Calculations on the initial uptake of Mo(C6H6)2 with no inhibitor on bare Mo(110) against β-Si3N4(0001) with OH and NH densities of 6.0 and 6.0 nm⁻² (precursor at 10 Pa) with transition-state theory on optB88-vdW//r2SCAN+rVV10 (no better than guessing on published processes) (remark: r2SCAN+rVV10 missed its lab check on sticking probabilities; first steps on ideal surfaces, not a film's selectivity; the limits are for a further step that takes 1 s or no time; the slab has a lower form; this approach missed its lab check on selectivity; uptake on Mo(110) may be too high; uptake on hydroxylated Si3N4 may be too low) yield a lower bound of log10 of the Mo(110)-to-hydroxylated-Si3N4 uptake-rate ratio at 150 °C of 12.5, a lower bound of log10 of the Mo(110)-to-hydroxylated-Si3N4 uptake-rate ratio at 250 °C of 10.9, a lower bound of log10 of the Mo(110)-to-hydroxylated-Si3N4 uptake-rate ratio at 350 °C of 9.8, an upper-bound log₁₀ uptake-rate ratio, Mo(110)/hydroxylated Si3N4, at 150 °C of 14.0, an upper-bound log₁₀ uptake-rate ratio, Mo(110)/hydroxylated Si3N4, at 250 °C of 14.7 and an upper-bound log₁₀ uptake-rate ratio, Mo(110)/hydroxylated Si3N4, at 350 °C of 15.2.